Compound & Symmetry & Functional & Remark & E_mix (ref. NaGaS2 and LiGaS2, both I-42d) [meV/atom] \\
\hline
NaLiGa2S4 & I-4 & DFT-LDA & doubtful: it includes the strain energy of another functional's geometry & 15.83 \\